Simulation summary

Task: estimate the r²SCAN+rVV10 result for a 2-atom In cluster on bare WC(0001), ending in W (lowest heaped or upright form).
Answer: shortest In-In distance within the cluster 2.91 Å, shortest distance to a surface W atom 2.88 Å, net Bader charge on the cluster 0.17 e, net Hirshfeld spin moment on the cluster 0.0 μB and adhesion energy against the free cluster frozen in this shape (positive if bound) 3.34 eV

Q: What does r²SCAN+rVV10 give for In_4 cluster on the hydroxylated (-111) surface of monoclinic HfO2 with 2.3 nm⁻² terminal OH and 2.3 nm⁻² bridging OH (lowest in energy among the heaped or upright isomers)?
A: The shortest In-In distance within the cluster is 2.78 Å, the shortest distance to a surface O atom is 2.29 Å, the net Bader charge on the cluster is 0.54 e, the net Hirshfeld spin moment on the cluster is 0.0 μB and the adhesion energy against the free cluster frozen in this shape (positive if bound) is 2.77 eV.